Calculated properties

Within r2SCAN+SOC, HfNb11(010) surface in Cmmm, orthorhombic (7.0-Å-thick slab) is found to have a WF of 4.69 eV.
Within HSE06 hybrid DFT, vanadium substituting for Sn in chalcopyrite ZnSnP2 in I-42d, tetragonal (1-in-8 replacement) (remark: doubtful) is found to have a theoretical largest spacing between adjacent energy levels near the Fermi level of 0.856 eV. As measured, ZnSnP2 (chalcopyrite, I-42d) has a band gap of 1.45 eV (300 K, direct, undoped).
Cd substituting for Ag in La2AgBi in P4/mmm, tetragonal (1-in-8 replacement) was studied in r2SCAN+SOC, where its electronic DOS in a window of about ±0.4 eV centered on the Fermi energy equals 0.846 states/eV per atom.
The (001) surface of Mn3Co2 in C2/c (11.7 Å film) was studied in optPBE-vdW (remark: doubtful: it includes the strain energy of another functional's geometry), where its surface energy equals 3.14 J m⁻².
CuBiSF2(110) surface in Cmcm, orthorhombic (7.3-Å-thick slab) was studied in HISS+SOC, where its ionization energy equals 7.01 eV.
PtNi2Cu5(100) surface in I4/mmm, tetragonal (3.6-Å-thick slab) was studied in HSE06 hybrid DFT, where its theoretical E_gap equals 0.00 eV.
Within r2SCAN meta-GGA, a neutral vacant In site in AgAu2InSb2 in P-4m2, tetragonal (24-site supercell, all Δμ = 0 relative to the elemental phases) is found to have a formation energy E_f of 0.15 eV.
A neutral vacant Sn site (site 4 of 4) in Sn4SiGe3 in Pmm2, orthorhombic (32-site supercell, all Δμ = 0 relative to the elemental phases) was studied in TM (remark: doubtful: it includes the strain energy of another functional's geometry), where its formation energy E_f equals 0.72 eV.
Hf2CrB6(10-10) surface in P6/mmm, hexagonal (4.6-Å-thick slab) was studied in HSE06 hybrid DFT, where its theoretical E_gap equals 0.00 eV.
Within GGA-PBEsol, ZrCoSiGe in R3m, rhombohedral is found to have an electronic DOS in a window of about ±0.4 eV centered on the Fermi energy of 0.559 states/eV per atom.
Within r2SCAN meta-GGA, tetragonal Cu2CdGeSe4(100) surface (8.6-Å-thick slab) is found to have an ionization energy of 5.65 eV.
Within PBEsol+DMFT, FeAuSb4 in P21/c, monoclinic is found to have a largest screened d-shell local moment in the paramagnetic phase of 0.390 μB, a largest instantaneous d-shell moment m_inst of 1.695 μB and a quasiparticle mass enhancement of 1.254.
CoCu8(101) surface in I4/mmm, tetragonal (9.7-Å-thick slab) was studied in r2SCAN meta-GGA, where its ⟨d_NN⟩ equals 2.470 Å, its vertical distance between the film's topmost and bottommost nuclei equals 8.423 Å and its minimum nearest-neighbour distance equals 2.447 Å.
Within PET-MAD-S 1.6 (machine-learned potential), Pb substituting for Zr in WC-type ZrTe (1-in-18 replacement) is found to have a ΔE_sub of 2.69 eV.
Ba substituting for K in a sheet of KOsOBr4 (1 in 4) was studied in HSE06 hybrid DFT (remark: doubtful: the cells may be in different spin or electronic states, so their differences needn't come from the stated change), where its net spin magnetization integrated over the cell equals 0.004 μB.
Ta substituting for Rh in NbRh in P4/mmm, tetragonal (1-in-16 replacement) was studied in GGA-PBEsol, where its electronic DOS in a window of about ±0.4 eV centered on the Fermi energy equals 0.803 states/eV per atom.